MACE-MPA-0 (machine-learned potential) gives Sn2TaZrO6 (R3m) a bulk modulus of 94 GPa.
PET-OMat-S (machine-learned potential) predicts that Mg4Hg3S6Se (R3m) has a bulk modulus of 51 GPa.